Computed values

MACE-MPA-0 (machine-learned potential) gives AlAs2In4P3 (I-4m2, no. 119) an elastic modulus C44 of 39.59 GPa, a Poisson's ratio ν_H in the Hill approximation of 0.316, an empirical Vickers hardness estimate of 4.149 GPa, a polycrystalline longitudinal sound velocity of 4.733 km s⁻¹, a transverse elastic wave velocity in the polycrystal of 2.454 km s⁻¹ and a Debye temperature (elastic) of 274.2 K.

PET-OMat-S (machine-learned potential) gives PtRu9 (P-6m2, no. 187) an elastic modulus C44 of 125.1 GPa, a Poisson's ratio ν_H in the Hill approximation of 0.274, a polycrystalline longitudinal sound velocity of 6.126 km s⁻¹, a transverse elastic wave velocity in the polycrystal of 3.420 km s⁻¹ and a Debye temperature (elastic) of 470.7 K.

r2SCAN+rVV10 gives HfS2Se2V (P-3m1, no. 164) (cell parameters taken from HfTaS2Se2) an elastic modulus C44 of -24.93 GPa and a largest atomic spin magnetic moment of 1.377 Bohr magnetons.

SevenNet-l3i5 (machine-learned potential) predicts that Ir2Mo5Nb (P-4m2, no. 115) has an elastic modulus C44 of 45.55 GPa, a Poisson's ratio ν_H in the Hill approximation of 0.384, a polycrystalline longitudinal sound velocity of 5.260 km s⁻¹, a transverse elastic wave velocity in the polycrystal of 2.285 km s⁻¹ and a Debye temperature (elastic) of 305.1 K.

MACE-MPA-0 (machine-learned potential) predicts that Zn5Cu (P4/mmm) (remark: doubtful: the cell is unstable against strain in DFT) has an elastic modulus C44 of 15.66 GPa, a Poisson's ratio ν_H in the Hill approximation of 0.378, a polycrystalline longitudinal sound velocity of 3.608 km s⁻¹, a transverse elastic wave velocity in the polycrystal of 1.596 km s⁻¹ and a Debye temperature (elastic) of 221.5 K.

MACE-MPA-0 (machine-learned potential) gives As4Ga8N3Sb (P3m1, no. 156) an elastic modulus C44 of 26.76 GPa, a Poisson's ratio ν_H in the Hill approximation of 0.348, a polycrystalline longitudinal sound velocity of 4.234 km s⁻¹, a transverse elastic wave velocity in the polycrystal of 2.043 km s⁻¹ and a Debye temperature (elastic) of 253.9 K.

SevenNet-l3i5 (machine-learned potential) gives Al2BaHf2O8 (P-3, no. 147) an elastic modulus C44 of 20.42 GPa, a Poisson's ratio ν_H in the Hill approximation of 0.327, a polycrystalline longitudinal sound velocity of 4.479 km s⁻¹, a transverse elastic wave velocity in the polycrystal of 2.272 km s⁻¹ and a Debye temperature (elastic) of 288.5 K.

MACE-MPA-0 (machine-learned potential) gives MnPPd (P4/nmm, no. 129) an elastic modulus C44 of 19.84 GPa, a Poisson's ratio ν_H in the Hill approximation of 0.335, a polycrystalline longitudinal sound velocity of 4.544 km s⁻¹, a transverse elastic wave velocity in the polycrystal of 2.266 km s⁻¹ and a Debye temperature (elastic) of 313.1 K.

PET-MAD-S 1.6 (machine-learned potential) predicts that Hf2Ti2IrCu (P4/mmm) has an elastic modulus C44 of 96.94 GPa, a Poisson's ratio ν_H in the Hill approximation of 0.304, a polycrystalline longitudinal sound velocity of 4.413 km s⁻¹, a transverse elastic wave velocity in the polycrystal of 2.342 km s⁻¹ and a Debye temperature (elastic) of 303.3 K.

Stillinger-Weber (force field) predicts that Hg2SeTe3Zn2 (P-4m2, no. 115) has an elastic modulus C44 of 23.80 GPa, a Poisson's ratio ν_H in the Hill approximation of 0.341, a polycrystalline longitudinal sound velocity of 3.251 km s⁻¹, a transverse elastic wave velocity in the polycrystal of 1.598 km s⁻¹ and a Debye temperature (elastic) of 173.2 K.

MACE-MPA-0 (machine-learned potential) predicts that Co2Al2Si (P-3m1) has an elastic modulus C44 of 104.3 GPa, a Poisson's ratio ν_H in the Hill approximation of 0.278, a polycrystalline longitudinal sound velocity of 7.785 km s⁻¹, a transverse elastic wave velocity in the polycrystal of 4.319 km s⁻¹ and a Debye temperature (elastic) of 609.5 K.

PET-OMat-S+D3(BJ) (machine-learned potential) predicts that Cd5Se4Te2Zn (P3m1, no. 156) has an elastic modulus C44 of 12.13 GPa, a Poisson's ratio ν_H in the Hill approximation of 0.364, a polycrystalline longitudinal sound velocity of 3.401 km s⁻¹, a transverse elastic wave velocity in the polycrystal of 1.573 km s⁻¹ and a Debye temperature (elastic) of 170.5 K.